Within HSE06 on r2SCAN geometries, an O atom (bonded to 1 In, 1 Ga and 1 Zn; 3.66 Å from the defect) at interstitial H (charge +1; as a hydroxyl; nearest metals Ga at 2.4 Å, In at 2.6 Å, In at 2.6 Å, Zn at 2.7 Å and Zn at 2.9 Å) in amorphous In-Ga-Zn oxide (In:Ga:Zn = 1:3:6) (remark: such values missed their lab check; a learned potential made the glass) is found to have a ¹⁷O quadrupolar coupling constant C_Q of 3.67 MHz.
zinc- and zirconium-codoped wurtzite GaN, with 16.7% and 16.7% of cation sites occupied, respectively ((0001) film, equibiaxial strain +2%, one SQS realization, cell contents Ga32Zn8Zr8N48) was studied in r²SCAN (remark: the same calculation in r2SCAN+rVV10 missed its lab check), where its in-plane optical dielectric constant (perpendicular to c) equals 6.19 and its high-frequency dielectric constant parallel to the c axis equals 6.27.
Cleavage through a sheet of Ni on Co sites in the (0001) plane of Co in P63/mmc (4.78 Ni per nm² or 1 per 4 primitive cells of the plane, neutral cell, cut between atomic planes 1.98 Å apart) was studied in r2SCAN on rescaled PBEsol geometries (remark: not checked against measurements), where its W_sep(with Ni) − W_sep(pure) per Ni atom for rigid cleavage equals -0.01 eV, its maximum traction under rigid separation (estimated at the PBEsol peak-traction opening) equals 34.0 GPa and its relative change in peak traction with respect to the pure crystal, estimated at the PBEsol peak opening equals -2.2 %.
the gas-phase dissociative electron attachment e⁻ + SnMeF2 → SnF2⁻ + CH3 was studied in PBE0-D3(BJ)//ωB97X-D3(BJ) (remark: not checked against measurements), where its 0 K thermochemical threshold energy equals -0.32 eV.
Within HSE06 ΔSCF on r2SCAN+rVV10 geometries, a Mo atom (bonded to 2 O and 2 Cl, and to 2 O of the surface) of intact adsorbed MoO2Cl2 on InGaZnO4 (amorphous, bare surface) (0.86 nm⁻² coverage) (remark: its lab check passed, but had no case like this; one small patch, and a learned potential made the glass; partly dissociated, with a bond stretched by over 18%; its calibration, in a metal, may not carry over; at best metastable, as a reacted form is lower; less sure, as electrons probably drifted into a level that the hole pulls down; functionals disagree widely; less sure for a transition metal in a compound) is found to have a Mo 3d5/2 core-level binding energy (CLBE, from the surface's pre-adsorption vacuum level, aligned to one measured peak) of 239.57 eV.
Within r2SCAN+rVV10//rev-vdW-DF2, SiF3CH3 adsorbed on Si-terminated TiSi2(111) (Strukturbericht C54) (remark: the same calculation in rev-vdW-DF2 missed its lab check on binding energies) is found to have a harmonic-oscillator adsorption free energy at 10 Pa, 200 °C of 0.84 eV, a harmonic-oscillator adsorption free energy at 10 Pa, 300 °C of 1.06 eV and a harmonic-oscillator adsorption free energy at 10 Pa, 400 °C of 1.28 eV.
a nitrogen vacancy located in the (10-10) 180° domain wall of wurtzite-structure AlN (zigzag IDB* kept flat while moving past a defect of charge +1, one per 92 Å² of wall, crystal biaxially strained by -2% in the basal plane) was studied in r2SCAN+rVV10 (remark: not checked against measurements), where its domain-wall motion barrier without the defect, for the same wall area equals 3.814 eV.
Within r2SCAN on r2SCAN+rVV10 geometries, one H2 molecule in amorphous Al2O3 (remark: not checked against measurements; a learned potential made the glass) is found to have a permeation energy barrier ΔE_perm (top of the easiest pathway through the glass, with the free gas as zero), median value for 5 cells of 2.14 eV and a median diffusion activation energy ED (5 cells, maximum along the most favourable pathway through the glass, measured from the most stable site) of 1.84 eV.